1. RuWCo<sub>2</sub> [Pmm2], (1+1) SL: LDA (remark: doubtful: it includes the strain energy of another functional's geometry) E<sub>f</sub> -0.06 eV per atom